Calculated properties

reaction MoOCl4(g) + 5 BH3(g) → Mo(s) + 4 BH2Cl(g) + BH2OH(g) + 2 H2(g) by CCSD(T) with measured sublimation enthalpies -> heat of reaction at 298 K (ΔH) -5.79 eV
O_i near the a-Al2O3/a-InGaZn4O7 interface, within the a-Al2O3 film, 1.4 Å away from interface no. 2, (2 Al, 1 In)-coordinated at net charge +1, (2 Al, 1 In)-coordinated at net charge -2 by HISS (remark: one site in one model; a metastable level in HSE06; the defect moves or rebonds away from this site; its depth differs with its charge; the same calculation in HSE06 missed its lab check) -> (0/-1) charge transition level above the a-InGaZn4O7 VBM 2.38 eV, (-1/-2) charge transition level above the a-InGaZn4O7 VBM 1.58 eV
amorphous Si3N4 with surface densities of 4.3 NH2 and 4.3 NH per nm², inhibitor layer of 1,2,4-triazole (bound by triazole + NH2* → C2H2N3* + NH3), 1.16 nm² supercell by rev-vdW-DF2//r2SCAN+rVV10 (remark: r2SCAN+rVV10 missed its lab check on layers' densities and losses; one patch of a glass that a learned potential made; the slab has a lower form; this layer may not form) -> reaction energy per newly adsorbed molecule as the surface density rises from 0 to 0.9 molecules/nm² -0.49 eV, reaction energy per newly adsorbed molecule as the surface density rises from 0.9 to 1.7 molecules/nm² -0.35 eV, reaction energy per newly adsorbed molecule as the surface density rises from 1.7 to 2.6 molecules/nm² -0.10 eV, reaction energy per newly adsorbed molecule as the surface density rises from 2.6 to 3.4 molecules/nm² 0.04 eV, reaction energy per newly adsorbed molecule as the surface density rises from 3.4 to 4.3 molecules/nm² 0.15 eV
polar orthorhombic (Pca21) Hf0.5Zr0.5O2 with Sr on 3.12% of the cation sites and compensating vacancies on 1.56% of the O sites, (001) thin film under -1% biaxial strain, one quasirandom Zr16Hf15SrO63 supercell by r2SCAN+rVV10 -> volume per cation 33.31 Å3, mean anion polar displacement (fluorite reference) 0.289 Å, mean biaxial stress (tension positive) -4.6 GPa
alpha-quartz SiO2, P(Si)–P(Si) complex, charge +1, spin 1/2, about C1 symmetry, nucleus: O with 1 P at 1.55 Å and 1 Si at 1.67 Å, 4.24 Å from the atom with the most spin by HSE06 (remark: this charge is never the stable one) -> local p-channel spin population (PAW-sphere projection) 0.013 electrons
InGaZnO4 (amorphous, quench rate = 270 K/ps), O atom (neighbours Ga at 1.80 Å (which has 4 O), Zn at 1.94 Å (4 O), In at 2.12 Å (5 O)), quenched structure 2, no defects, broadening of 1 eV, energy axis shifted so the ZnO peak matches experiment by LAK with a full core hole on r2SCAN geometries (remark: not checked against measurements; a learned potential made the glass) -> O K-edge absorption cross section at the 1st of 4 peaks 0.98 Mb, σ_peak (O K-edge, 2nd of 4 peaks) 0.71 Mb, O K-edge XANES intensity at the top of peak 3 of 4 (as a cross section) 0.55 Mb, O K-edge NEXAFS peak height (absolute cross section, 4th of 4 peaks) 0.40 Mb
hafnon (HfSiO4), Al(Si), charge 0, spin 1/2, about Cs symmetry, nucleus: Hf with 8 O at 2.09 to 2.35 Å, 2.35 Å from the atom with the most spin by PBEsol on HSE06 geometries (remark: a lower, rearranged state exists) -> local spin population from Voronoi analysis -0.007 electrons
zinc- and hafnium-codoped wurtzite AlN, with 4.17% and 4.17% of cation sites occupied, respectively, zero pressure, single Al44Zn2Hf2N48 SQS realization, lowest switching path found with all atoms free to move independently, 48 f.u. by r2SCAN (remark: not checked against measurements) -> ferroelectric switching energy barrier 81.0 meV per formula unit